At the GGA-PBEsol level, Na2OsCl3Br3 [Fmm2] shows a density of states within about 0.2 eV of the Fermi level of 0.513 states/eV per atom, a spin polarisation near the Fermi level of -95.77 % and a largest spin moment on one atom of 1.293 μB.